{"compound": "LiHgPb2", "space_group": "P4mm", "method": "DFT (r2SCAN)", "average volume per atom [Å3/atom]": 25}
{"compound": "TiPt5Ge", "space_group": "P4/mmm", "method": "DFT (r2SCAN)", "average volume per atom [Å3/atom]": 16}
{"compound": "InPaO4", "space_group": "C2/c", "method": "DFT (r2SCAN)", "formation energy per atom [eV/atom]": -3.0}
{"compound": "GeTaO4", "space_group": "P21/m", "method": "DFT (r2SCAN)", "magnetic moment [μB/atom]": 0.0}
{"compound": "Ba3MoS6", "space_group": "P1", "method": "DFT (r2SCAN)", "volumetric mass density [g/cm3]": 4.08, "energy above the lowest-energy combination of other phases [meV/atom]": 60, "E_coh per atom [eV/atom]": 4.65}
{"compound": "Sr2LaCoO5", "space_group": "Pna21", "method": "r2SCAN+U", "average volume per atom [Å3/atom]": 15}
{"compound": "InIrO", "space_group": "R-3", "method": "DFT (r2SCAN)", "average volume per atom [Å3/atom]": 15}
{"compound": "PbF2", "space_group": "I41/amd", "measured": "PbF2 (phase not stated): formation enthalpy = -158.5 kcal/mol (single crystal, 298 K)", "method": "DFT (r2SCAN)", "formation energy per atom [eV/atom]": -2.4}
{"compound": "CrTiF8", "space_group": "P21", "method": "r2SCAN+U+rVV10", "formation energy per atom [eV/atom]": -3.1}
{"compound": "Ti3Ru3OsSb2", "space_group": "R3m", "method": "DFT (r2SCAN)", "volumetric mass density [g/cm3]": 9.95, "energy above the lowest-energy combination of other phases [meV/atom]": 41, "E_coh per atom [eV/atom]": 5.77}
{"compound": "CuTiO3", "space_group": "P1", "method": "r2SCAN+U", "magnetic moment [μB/atom]": 0.0}
{"compound": "HfZn3", "space_group": "Imma", "system": "(0 1 0) face", "method": "DFT (r2SCAN)", "γ_surf [J/m²]": 1.6}
{"compound": "Pd2S", "space_group": "P21212", "method": "r2SCAN+rVV10", "formation energy per atom [eV/atom]": -0.3}
{"compound": "La4Ni3O8", "space_group": "I4/mmm", "method": "r2SCAN+U", "maximum local magnetic moment [μ_B]": 1.39, "saturation magnetization [T]": 0.00, "E(lowest non-FM order) − E(FM) [meV per magnetic atom]": -64}
{"compound": "ZnP4", "space_group": "P21/c", "method": "LAK", "modulus of rigidity [GPa]": 39, "Young's modulus (Y) [GPa]": 96}
{"compound": "CaFeC", "space_group": "P42/nnm", "method": "DFT (r2SCAN)", "volumetric mass density [g/cm3]": 3.63, "energy above the lowest-energy combination of other phases [meV/atom]": 326, "E_coh per atom [eV/atom]": 4.62, "DOS at the Fermi level [per eV per atom]": 0.40}
{"compound": "ZrNbO3N", "space_group": "P21", "method": "DFT (r2SCAN)", "formation energy per atom [eV/atom]": -2.8}
{"compound": "BiCo2GaO5", "space_group": "Pca21", "method": "r2SCAN+U+rVV10", "maximum local magnetic moment [μ_B]": 2.46, "saturation magnetization [T]": 0.00, "E(lowest non-FM order) − E(FM) [meV per magnetic atom]": -45}
{"compound": "Lu2MnO3(CN2)", "space_group": "P-6m2", "system": "(0001) face", "method": "r2SCAN+rVV10", "γ_surf [J/m²]": 0.8}
{"compound": "Ti2W10Re3Mn", "space_group": "R-3m", "system": "double counting: fixed, bands: pbesol, kelvin: 600", "method": "PBEsol+DMFT at 600 K with a fixed double counting", "magnetic-ion PDOS normalized to the total DOS at the poorer DMFT gap edge (0 when the gap is absent or determined by a wide band) [%]": 0.00}
{"compound": "Sr3AlWN5", "space_group": "P21/c", "method": "DFT (r2SCAN)", "volumetric mass density [g/cm3]": 5.46, "energy above the lowest-energy combination of other phases [meV/atom]": 43, "E_coh per atom [eV/atom]": 5.32}
{"compound": "TiMn2C2", "space_group": "R-3m", "method": "DFT (r2SCAN)", "volumetric mass density [g/cm3]": 5.91, "E_coh per atom [eV/atom]": 5.67, "DOS at the Fermi level [per eV per atom]": 0.339}
{"compound": "Fe2VO4", "space_group": "Imma", "measured": "Fe2VO4 (spinel, Fd-3m): saturation moment per atom = 0.109 μB (4 K)", "method": "r2SCAN+U", "maximum local magnetic moment [μ_B]": 3.93, "saturation magnetization [T]": 1.07}
{"compound": "In3As5F12", "space_group": "P63mc", "method": "hybrid DFT (HSE06)", "computed smallest direct band-gap energy E_g,dir [eV]": 2.33, "computed band gap with SOC [eV]": 2.28}